Simulation summary

* Cu$_{2}$IrNi (C2/m, monoclinic), +1% biaxial strain in the (100) plane: PET-OMat-S (machine-learned potential) energy relative to the unstrained cell 2.917 meV/atom, mean in-plane stress, positive in tension 3.755 GPa